Calculated properties

| compound | system | theory | remark | Fermi contact hyperfine constant for ¹⁹F [MHz] | axial component b of the fluorine-19 hyperfine interaction (A∥ = a_iso + 2b) [MHz] | spin density integrated over the atom's Voronoi cell [electrons] |
|---|---|---|---|---|---|---|
| theta-Al₂O₃ | complex formed by F at the O position and F at the O position, charge +1, spin 1/2, on the O site with 3 Al at a mean 1.83 Å and the O site with 3 Al at a mean 1.79 Å, about C1 symmetry, nucleus: F with 3 Al at 1.84 to 1.98 Å, part of the defect, 1.9 Å from the atom with the most spin | DD-PBE0 on HSE06 geometries | this charge is never the stable one | 1631 | 123 | 0.109 |